Simulation summary

## WV2S2Se4 in Cm, on the lattice of WMo2S2Se4
HSE06+D3(BJ) results
magnetization M: 0.2 μB/atom